Computed values

RhCo (100) (space group I4$_1$/amd) (5.4 Å film) was studied in HSE (remark: doubtful: it includes the strain energy of another functional's geometry), where its surface energy γ equals 1.89 J/m^2.
Within r²SCAN, the (0001) surface of NpBr3 (space group P63/m) (8.7 Å film) is found to have an electron affinity of 3.75 eV.